crystal & system & functional & remark & result \\
\hline
Sn on Ga's site with added H near the interface of amorphous SiO2 on β-Ga2O3(-201) & 2.6 Å into the β-Ga2O3 from interface 1 & r2SCAN meta-GGA & one site in one model; includes a wider rearrangement of the stack; the same calculation in HSE06 missed its lab check & (+2/0) CTL referenced to the VBM of β-Ga$_{2}$O$_{3}$ 2.76 eV \\
interstitial O near the interface of non-crystalline Al$_{2}$O$_{3}$ on β-Ga$_{2}$O$_{3}$($\bar{2}$01) & 0.7 Å into the β-Ga2O3 from interface 1, bonded to 1 Al + 1 Ga + 1 O at charge +1, bonded to 3 Al at charge -2 & TASK & one site in one model; a metastable level in HSE06; the defect moves or rebonds away from this site; its depth differs with its charge; the same calculation in HSE06 missed its lab check & (0/-1) CTL referenced to the VBM of β-Ga$_{2}$O$_{3}$ 2.26 eV; (-1/-2) CTL referenced to the VBM of β-Ga$_{2}$O$_{3}$ 2.29 eV \\